compound  space group  case  theory  remark  spin population summed over all Hf atoms [electrons]  spin population summed over all Mg atoms [electrons]  spin population summed over all O atoms [electrons]  spin population summed over all Si atoms [electrons]
HfO2  Pca21  Mg on Hf's site next to Si on Hf's site, charge -3, spin 1/2, about C1 symmetry  r²SCAN on HSE06 geometries  the electron may be partly the host's own  0.05  0.00  0.34  0.61